First-principles data

Calculations on an F atom (bonded to Ge of the surface) of reacted SF6 (split into F3S (on Ge), F (on Ge) and 2 × F (on Si)) on clean, dimerized Si0.5Ge0.5(100) with p(2x2) dimer buckling (coverage 0.82 per nm²) with r2SCAN ΔSCF on r2SCAN+rVV10 geometries (remark: its lab check passed, but had no case like this; one random arrangement of the alloy; other products may be lower) yield a F 1s binding energy (referenced to the vacuum level of the adsorbate-free surface, calibrated to one measured line) of 688.92 eV.
With HSE06 ΔSCF on r2SCAN+rVV10 geometries, we obtain for a surface F atom (bonded to Al; 0.1 Å below the adsorbate-free surface's top heavy atom; one of 4 alike) beside intact adsorbed Hf(NMe2)4 on AlN(0001), with three F for every four top Al atoms (coverage 1.00 per nm²) (remark: its lab check passed, but had no case like this; the slab has an unscreened polarization field; partly dissociated, with a bond stretched by over 18%; the slab's own field lowers the top's lines by roughly 0.55 eV against the substrate's; a bond of the surface opens) a F 1s binding energy (referenced to the vacuum level of the adsorbate-free surface, calibrated to one measured line) of 690.31 eV.